Calculations on neutral V_Cd in Cd3BeTe4 (space group P-43m, no. 215) with r2SCAN+rVV10 yield a ΔM_tot per vacancy of 1.27 μB.

With r²SCAN, we obtain for RbSmO2 (space group R-3m) a G-modulus of 47 GPa and a Young's modulus (Y) of 118 GPa.

Calculations on the HfTaAl6 (111) surface (space group P4/mmm, no. 123) with r²SCAN yield a work function Φ of 4.2 eV.

Calculations on Hg5In2Se8 (space group I-4m2) with HSE yield a calculated minimum direct energy gap of 0.86 eV.

With r²SCAN, we obtain for Er2PdAl3 (space group R-3m, no. 166) (remark: 4f moments left out) a magnetization M of 0.0 μB per atom.

With HSE, we obtain for CrZr3(P2O7)4 (space group P1, no. 1) a calculated band gap Eg of 2.1 eV.

With r2SCAN+U, we obtain for Ca2FeTaO6 (space group P21/c, no. 14) a bulk elastic modulus of 177 GPa.

Calculations on C15 ZrMo2 with r²SCAN (remark: +0.25 eV and +0.71 eV on other faces) yield an E_ads(C) from r2SCAN of 0.20 eV.

With r²SCAN, we obtain for Nb as a dilute alloying solute in Hf5N4 (space group R-3m, no. 166) a dissolution energy of niobium of 0.12 eV, a solution enthalpy ΔH_sol of Nb at the solid solubility limit of 0.12 eV and a misfit volume of Nb of -2.2 Å3.

With r2SCAN+rVV10, we obtain for ThTaN3 (space group Pnma, no. 62) an enthalpy of formation of -1.8 eV per atom.

Calculations on ScAuAl (space group P-62c, no. 190) with r²SCAN yield a G-modulus of 42 GPa and a Young's modulus (Y) of 113 GPa.

With r²SCAN, we obtain for the Sn15SiO32 (011) surface (space group Fmmm, no. 69) a surface energy of 1.4 J m-2.

With optB86b-vdW, we obtain for Al2Te2S (space group Pmmn, no. 59) a mass per unit volume of 3.91 g/cm³ and a decomposition energy (negative if stable) of 36 meV/atom.

With GGA-PBEsol, we obtain for the Zr2CoP (100) surface (space group P21/m, no. 11) (spin-paired calculation) a surface energy of 1.9 J m-2.

Calculations on In2SnTe (space group P-4m2, no. 115) with r²SCAN yield a mass per unit volume of 5.40 g/cm³, a cohesion energy of 2.81 eV per atom and a Fermi-level density of states of 0.003 per eV per atom.

Calculations on Ag8Bi7CrF32 (space group C2/m) with r2SCAN0 yield a V/N of 15 Å³/atom.

Calculations on K2MgZnF6 (space group Fm-3m, no. 225) with DD-r2SCANH with spin-orbit coupling yield a calculated band gap Eg of 12.3 eV.

With GGA-PBEsol, we obtain for CeMo2Si2C (space group P4/mmm, no. 123) a magnetization M of 0.0 μB per atom.

With r2SCAN+rVV10, we obtain for Ta4N5 (space group I4/m) a G-modulus of 187 GPa and a Young's modulus (Y) of 468 GPa.

With r2SCAN+rVV10, we obtain for LiVO3 (space group P21/c, no. 14) a V/N of 11 Å³/atom.

With a hydrogen-like model (on r2SCAN's band mass), we obtain for In_Mg in chalcopyrite MgGeAs2 (remark: a hydrogen-like estimate) a donor energy level below the bottom of the conduction band of 0.01 eV and an ionization energy of the deepest defect level, measured from the nearer band edge of 0.01 eV.

With r2SCANh, we obtain for MnAu8Sc7S16 (space group C2/m, no. 12) a mass per unit volume of 5.68 g/cm³ and a decomposition energy (negative if stable) of 39 meV/atom.

Calculations on the Fe4CoGa2 (0001) surface (space group R-3m, no. 166) with r²SCAN yield a work function Φ of 4.4 eV.

With r2SCAN+rVV10, we obtain for the (116) surface of NaMg4(AsO4)3 (space group I-42d) a surface energy of 1.3 J m-2.